DFT results

compound & space group & method & remark & relative energy E$_{rel}$ (reference: Cm structure) [meV/atom] \\
\hline
wurtzite SiGe & P63mc & PBE+SOC & doubtful: it includes the strain energy of another functional's geometry & 28.07 \\
6H-SiC & P63mc & DFT (PBE) & - & -583.4 \\